regular In-O bond near the boundary between an amorphous SiO2 layer and its amorphous InGaZnO4 underlayer (model 2), 0.4 Å into the amorphous SiO2 from interface 1, total charge 0, reaction: In-O + NH3 → In-NH2 + H-O by r2SCAN (remark: one path at one site in one model; the bonds that change differ from those named; may include a change elsewhere in the stack; not checked against measurements) -> forward activation energy 3.14 eV, E_a,rev 0.39 eV, ΔE = E_final − E_initial 2.75 eV
aqueous [PtCl3(OH)3]²⁻, octahedral, singlet by ωB97M-V/SMD//B3LYP-D4 with no outer waters -> intrinsic atomic orbital partial charge on platinum 1.47 e, mean IAO charge of the coordinated chlorine atoms -0.60 e, mean IAO charge of the hydroxo ligands -0.56 e, most positive IAO partial charge among the hydrogen atoms 0.373 e
short-circuited V(001)/PbTiO3(001)/V(001) capacitor with a tetragonal P4mm film, 16 cation planes thick, ending in TiO2 below and PbO above, bcc V strained to fit the film, abrupt single-domain model by spin-polarized r²SCAN+rVV10 on geometries relaxed without spin (remark: not checked against measurements; the electrode is strained by up to 7.9%) -> energy difference between polarization states (up minus down) -0.19 J/m²
wurtzite AlN in P63mc, Li on Al's site next to Ti on Al's site, in its lowest form at each charge by r2SCAN (remark: not checked against measurements) -> (2-/-) CTL above the VBM 4.20 eV, pressure derivative of the (-1/-2) level position above the valence-band maximum 16 meV/GPa, d(E_C − E_T)/dp, -1/-2 level 26 meV/GPa
gas-phase reaction IrH(PF3)4 + NH3 → Ir(NH2)(PF3)4 + H2 by r²SCAN-D4//PBE0-D3(BJ) (remark: not checked against measurements; a lower saddle may have been missed; the barrier from the reactants' complex may be much higher) -> Δ‡H (one step, 298 K, from separated reactants) 327.3 kJ/mol
Sc5Pt9Si7 in No. 174, r2SCAN-relaxed structure by PBEsol -> ρ₀λ product along a (constant mean free path approximation) 100 ×10⁻¹⁶ Ω m², c-axis ρ₀λ figure of merit in the constant-mean-free-path approximation 45.3 ×10⁻¹⁶ Ω m², ρ×λ figure of merit (constant mean free path, from the isotropic average of the conductivity tensor) 71.4 ×10⁻¹⁶ Ω m²
near-interface regular In–O bond, a-Al2O3 on a-In3GaZn2O8, 3.3 Å into the amorphous In3GaZn2O8 from interface 2, total charge 0, reaction: In-O + H2 → In-H + H-O by RPBE (remark: one path at one site in one model; the bonds that change differ from those named; an end point may not be fully relaxed; the path dips below its end; not checked against measurements) -> ΔE = E_final − E_initial 0.24 eV
electron attachment to an isolated CF3CHFCHF2 molecule with dissociation into neutral CHF2CHF and the CF3⁻ anion, parent molecule: 1,1,1,2,3,3-hexafluoropropane by CCSD(T)//ωB97X-D3(BJ) (remark: not checked against measurements) -> 0 K thermochemical threshold energy 2.32 eV